Computed values

Within PBEsol on HSE06 geometries, Rh_Si in 4H-silicon carbide (4H polytype, charge -1, spin 1, on the hexagonal site of Si, about Cs symmetry, nucleus: Rh with 4 C at 2.01 to 2.08 Å, part of the defect and with the most spin) (remark: transition-metal guests' couplings missed their lab check; the ground state is unsure; the orbital term is left out, and may be large) is found to have an isotropic ¹⁰³Rh hyperfine coupling a of 7.70 MHz and an axial ¹⁰³Rh hyperfine coupling b (A∥ = a + 2b) of 8.58 MHz.